Calculated properties

DFT (PBEsol) run on YSc4Ir5 [P4/mmm] finished: bulk modulus = 175 GPa
r2SCAN meta-GGA run on Rb2LiInH6 [Fm-3m] finished: bulk modulus = 28 GPa
DFT (PBEsol) run on NiMo5 [Cmmm] finished: bulk modulus = 259 GPa
SevenNet-l3i5 (machine-learned potential) run on NbW3Co8 [P-4m2] finished: bulk modulus = 280 GPa
PET-OMAD-S (machine-learned potential) run on GeSi8C3 [P3m1] finished: bulk modulus = 113 GPa
EAM (force field) run on Ti5Mo4Cu [P4/mmm] finished: bulk modulus = 157 GPa
r2SCAN meta-GGA run on Ni8Al [I4/mmm] finished: bulk modulus = 209 GPa
DFT (PBEsol) run on TlNiInF6 [P312], on the lattice of TlNiGaF6 finished: bulk modulus = 53 GPa
r2SCAN meta-GGA run on Ca2PtO4 [Cmmm] finished: bulk modulus = 107 GPa
r2SCAN meta-GGA run on YbSbO4 [I4_1/amd] finished: bulk modulus = 148 GPa
Stillinger-Weber (force field) run on Zn3Hg2S4Te [Imm2] finished: bulk modulus = 79 GPa
SevenNet-0 (machine-learned potential) run on TaW2Ge [Ama2] finished: bulk modulus = 263 GPa
rVV10 run on ZrSSe [Pmn2_1] finished: bulk modulus = 35 GPa
r2SCAN+rVV10 run on GaBNP [C2/m] finished: bulk modulus = 80 GPa
SevenNet-0 (machine-learned potential) run on Zn2SnSiAs4 [Ama2] finished: bulk modulus = 52 GPa
MACE-MPA-0+D3(BJ) (machine-learned potential) run on Rb3ClBr2 [P-3m1], on the lattice of Cs3ClBr2 finished: bulk modulus = 7 GPa